With optB88-vdW//rev-vdW-DF2, we obtain for CHCHCH* → CHCHC* + H* on Rh(211) (remark: the same calculation in rev-vdW-DF2 missed its lab check) an ETS − EIS, with the adsorbed reactant as initial state of 0.29 eV.
With r2SCAN+rVV10//rev-vdW-DF2, we obtain for the conversion of cyclo[CH2CH2CHCHCH] to cyclopentadiene and atomic hydrogen (all species adsorbed) on the nickel/silicon-terminated (111) plane of NiSi (remark: the same calculation in rev-vdW-DF2 missed its lab check) an ETS − EIS, with the adsorbed reactant as initial state of 1.33 eV.